product complex of the vapor-phase ligand redistribution RuOF₄ + Al(CH₃)₂Cl → RuOClF₃ + Al(CH₃)₂F, in the singlet electronic state; ωB97X-D3(BJ); interatomic distance R(Ru-F) for the bond cleaved during the reaction 2.09 Å; Mayer bond order of the Ru–F bond broken in the reaction 0.41; interatomic distance R(Al-Cl) for the bond cleaved during the reaction 4.73 Å; Mayer bond order of the Al–Cl bond broken in the reaction 0.00; Ru–Cl distance (bond formed in the reaction) 2.18 Å; MBO of the Ru–Cl bond that forms in the reaction 1.15
the product complex of the gas-phase ligand exchange RuO(CH3)2F2 + Al(CH3)3 → RuO(CH3)3F + Al(CH3)2F, singlet; ωB97X-D3(BJ); interatomic distance R(Ru-F) for the bond cleaved during the reaction 2.42 Å; Mayer bond order of the Ru–F bond broken in the reaction 0.21; interatomic distance R(Al-C) for the bond cleaved during the reaction 3.38 Å; Mayer bond order of the Al–C bond broken in the reaction 0.00; Ru–C distance (bond formed in the reaction) 2.06 Å; MBO of the Ru–C bond that forms in the reaction 1.02
gas-phase protonolysis TS for RuF₅ + (CH₃)₂NNH₂ → Ru(CH₃N(CH₃)NH)F₄ + HF, S = 3/2; ωB97X-D3(BJ); d(Ru–F) of the breaking bond 2.06 Å; Mayer bond index of the breaking Ru···F bond 0.45; d(H–N) of the breaking bond 1.18 Å; Mayer bond index of the breaking H···N bond 0.58; d(Ru–N) of the forming bond 2.29 Å; Mayer bond index for the forming Ru-N bond 0.40